{"formula": "the gas-phase dissociation MnCp(CO)(CNMe)⁻ → Mn(CO)(CNMe) + Cp⁻", "case": "CNMe: methyl isocyanide", "xc": "ωB97M-V//ωB97X-D3(BJ)", "remark": "not checked against measurements; spin-contaminated", "dissociation energy at 0 K [eV]": 2.79}
{"formula": "gas-phase dissociation Si(OMe)3(dmp)⁺ → Si(OMe)2(dmp) + OCH3⁺ (rearranged)", "case": "dmp: 3-dimethylaminopropyl", "xc": "ωB97M-V//ωB97X-D3(BJ)", "remark": "not checked against measurements", "dissociation energy at 0 K [eV]": 5.13}
{"formula": "gas-phase dissociation AsH(NEt2)2⁺ → As(NEt2)2 + H⁺", "xc": "ωB97M-V//ωB97X-D3(BJ)", "remark": "not checked against measurements", "dissociation energy at 0 K [eV]": 9.15}
{"formula": "the gas-phase dissociation YPhCl2⁻ (rearranged) → YCl2 + Ph⁻", "xc": "ωB97M-V//ωB97X-D3(BJ)", "remark": "not checked against measurements", "dissociation energy at 0 K [eV]": 3.56}